DFT (PBEsol) run on Mg3CdZn2O6 [P3m1] finished: m_e* = 0.29 mₑ
GLLB-SC run on InNbC2 [P63mc, hexagonal], -4.5% biaxial strain in the (0001) plane, other dimensions held finished: m_e* = 0.39 mₑ